DFT results

amorphous indium gallium zinc oxide with an atomic ratio of In:Ga:Zn = 1:3:2, O atom (bonded to 1 In and 2 Ga; 2.78 Å from the defect) at an O vacancy holding one H (charge -1; as H on metal; the missing O was bonded to 1 In, 1 Ga and 2 Zn; nearest metals Ga at 1.5 Å, Zn at 1.9 Å, Zn at 2.6 Å, In at 2.7 Å and Ga at 3.6 Å) by r2SCAN meta-GGA (remark: such values missed their lab check; a learned potential made the glass; it may ionize in a larger cell; metals trap two of the electrons, and in HSE06 such forms are almost never as stable as charge +1) → C_Q(¹⁷O) 5.56 MHz, EFG asymmetry parameter η 0.70
gaseous Ru(C6H6)(cod)⁻, doublet, anion of: (benzene)(1,5-cyclooctadiene)ruthenium by ωB97X-D3(BJ) (remark: the ion is at best metastable) → Hirshfeld charge q(Ru) 0.39 e, Hirshfeld charge on the benzene ligand -0.61 e, Hirshfeld charge on the 1,5-cyclooctadiene ligand -0.78 e, spin population (Hirshfeld) of the ruthenium atom 0.07, Hirshfeld spin population on the benzene ligand 0.84, Hirshfeld spin population on the 1,5-cyclooctadiene ligand 0.09